LDA gives Ge substituting for S in zinc-blende CdS (space group F-43m) (1 in 16) a total spin magnetic moment of the cell of 1.996 μ_B and a largest on-site spin moment of 0.436 μ_B.
PBEsol+U+SOC predicts that a Gd substitutional on Cd (Gd_Cd) in chalcopyrite cadmium tin arsenide (site fraction 1/8) (remark: doubtful) has a total spin magnetic moment of the cell of 7.077 μ_B, a largest on-site spin moment of 6.885 μ_B and a magnitude of the largest atomic orbital magnetic moment of 0.001 μ_B.
r2SCAN gives a Cu substitutional on Mg (Cu_Mg) (site 2 of 2) in monoclinic MgHgS2 (magnesium mercury sulfide) (space group Cm, monoclinic) (site fraction 1/8) a total spin magnetic moment of the cell of 1 μ_B and a largest on-site spin moment of 0.414 μ_B.
HSE06 gives the neutral P vacancy (V_P) in hexagonal Ba3Sb2P (space group P-62m, hexagonal) (periodic cell with 36 atoms) (remark: doubtful) a total spin magnetic moment of the cell of 1 μ_B.